[HSE] monoclinic IGZO (InGaZnO4) (P2/m), indium–oxygen divacancy (Va(In)–Va(O)), Ga and Zn ordered in rows, charge 0, spin 1/2, on the In site with 6 O at a mean 2.19 Å and the O site with 3 In and 1 Zn at a mean 2.12 Å, about Cs symmetry, nucleus: In with 6 O at 2.15 to 2.21 Å, 3.82 Å from the atom with the most spin: NQCC of ¹¹⁵In = 146 MHz, nuclear quadrupole coupling asymmetry η = 0.82, spin-up minus spin-down electron count in the atom's Voronoi cell = 0.000 electrons
[r2SCAN on HSE06 geometries] bixbyite indium sesquioxide (Ia-3), O interstitial, charge -1, spin 1/2, about C1 symmetry, nucleus: In with 7 O at 2.18 to 2.43 Å, 2.43 Å from the atom with the most spin (remark: this charge is never the stable one): NQCC of ¹¹⁵In = 121 MHz, spin-up minus spin-down electron count in the atom's Voronoi cell = -0.003 electrons